Calculations on Pt2Ni3Cu (P4/mmm) with r²SCAN (remark: doubtful) yield a shear modulus (Hill average) of 89.67 GPa, a Young's modulus (Hill average) of 236.1 GPa, an elastic constant C11 of 341.2 GPa, an elastic constant C12 of 148.1 GPa, an elastic constant C13 of 181.2 GPa and an elastic constant C33 of 243.7 GPa.
With PBEsol, we obtain for SrIn2Ge2O8 (P-3) an energy of formation of -1.83 eV/atom.
With LDA, we obtain for a neutral Cu interstitial in MgNi2AsO6 (R3) (40-atom cell) a density of states within about 0.4 eV of the Fermi level of 0.453 states/eV per atom, a spin polarisation near the Fermi level of 10.29 %, a net spin moment of the cell of 9.777 μB and a largest spin moment on one atom of 1.241 μB.
Calculations on the (10-10) surface of WTi2O6 (P-31m) (12.9 Å film) with HSE06 (remark: doubtful: it includes the strain energy of another functional's geometry) yield a surface energy of 1.14 J/m2.
Calculations on the (110) surface of RuCu2Al3 (P4/mmm) (12.8 Å film) with HSE06 yield a theoretical band gap of 0.00 eV.
Calculations on a Pb-on-Ta substitution in L12 TaRh3 (1/8 substitution) with HSE06 yield a substitution energy of 2.48 eV.
With HSE06, we obtain for neutral Sb on the Te site in USbTe (P4/nmm, no. 129) (24 atoms/cell) a density of states within about 0.4 eV of the Fermi level of 0.346 states/eV per atom, a spin polarisation near the Fermi level of 42.43 %, a net spin moment of the cell of 20.02 μB and a largest spin moment on one atom of 2.668 μB.
Calculations on TaNb5Se24I2 (Cccm, no. 66) with HSE06 (remark: doubtful: the cell's symmetry or starting geometry may have kept it from a lower structure) yield a theoretical band gap of 0.61 eV.